First-principles data

At the rev-vdW-DF2 level, Ti substituting for Mo in MoP2 (Cmc21) (1 in 12) shows a N(E) within ~0.4 eV of E_F of 0.233 states/eV per atom.